First-principles data

alpha-Si<sub>3</sub>N<sub>4</sub> [P31c, #159], Sb<sub>Si</sub>, substitutional on Wyckoff letter c (multiplicity 6), nitrogen coordination number 4, mean neighbour distance 1.74 Å
functional: DD-RSH-CAM
remark: a charge may not be stable; this method missed its lab check
trap level E<sub>t</sub> − E<sub>v</sub> (2-/-): 6.15 eV
trap depth E<sub>c</sub> − E<sub>t</sub> (2-/-): 1.10 eV

periclase (MgO), Fe<sub>Mg</sub>
functional: HSE06
remark: less sure for a partly filled d or f shell; a charge may not be stable; the host's gap may be too narrow; this method missed its lab check
trap level E<sub>t</sub> − E<sub>v</sub> (+/2+): 0.12 eV
trap depth E<sub>c</sub> − E<sub>t</sub> (+/2+): 6.42 eV
experiment: MgO (Fm-3m): defect level below the conduction band = 3.31 eV (for Fe, donor, Fe2+ to Fe3+ on Mg site, thermal ionisation, bulk)